First-principles data

compound & case & functional & remark & segregation energy at the most stable site, relative to the most stable site in bulk Cu (negative = bound) [eV] \\
\hline
N-doped Σ3 (111)[1$\bar{1}$0] coherent twin grain boundary of fcc Cu & with 1.51 solute atoms per square nanometre & GGA-PBEsol & the same calculation in r2SCAN missed its lab check & -0.09 \\